Simulation summary

Calculations on the (10-11) surface of YbMo6S8 in R-3 with r2SCAN meta-GGA yield an electron work function of 4.84 eV. With r2SCAN meta-GGA, we obtain for antiperovskite Ca3PbO a volumetric mass density of 5.05 g/cm3, an energy above the lowest-energy combination of other phases of -47 meV atom⁻¹ and a cohesive energy E_c of 4.15 eV atom⁻¹. With r2SCAN+rVV10, we obtain for As5Se8 in F-43m a G-modulus of 7 GPa and a Young's modulus of elasticity of 20 GPa. With r2SCAN+rVV10, we obtain for a (011)-oriented surface of Cs2PbO2 in P-1 an ionization energy of 3.16 eV. With r2SCAN meta-GGA, we obtain for a (10-11)-oriented surface of ZrPtGa in P-62c a surface energy σ of 1.85 J/m². Calculations on the (110) surface of La3AlC in Pm-3m with r2SCAN+rVV10 yield an electron work function of 2.17 eV. Calculations on TiTaC2 in R-3m with r2SCAN meta-GGA yield a V/N of 10.6 Å³ per atom. Calculations on FeCo3Ge in R-3m with r2SCAN meta-GGA yield a ΔE_f of -0.13 eV atom⁻¹. With r2SCAN meta-GGA, we obtain for Ti8O in P-3m1 a K_0 of 132 GPa. Calculations on gallium antimonate in Cmmm with HSE06 hybrid DFT yield a ΔE_f of -1.64 eV atom⁻¹. Calculations on the (041) surface of YNiAl2 in Cmcm (no spin) with GGA-PBEsol yield a surface energy σ of 1.62 J/m². Calculations on a (001)-oriented surface of Zr2CdAl in P4/mmm with r2SCAN meta-GGA yield a surface energy σ of 1.76 J/m². With DD-r2SCANH with spin-orbit coupling, we obtain for marcasite-type ruthenium ditelluride in Pnnm a smallest vertical gap relative to the band gap E_g, both from DD-r2SCANH of 0.78 eV. With r2SCAN+rVV10, we obtain for In5Bi2Te in Cm a ΔE_f of -0.08 eV atom⁻¹. Calculations on a (011)-oriented surface of ZrCuZn5 in Pnma with RPBE (remark: on (011), C next to Zn, O to Zn and Zr) yield a RPBE dissociative adsorption energy of CO2 (adjacent fragments) of -0.65 eV. Calculations on a (110)-oriented surface of Pd2AgBi in Fm-3m with r2SCAN meta-GGA yield an electron work function of 4.50 eV.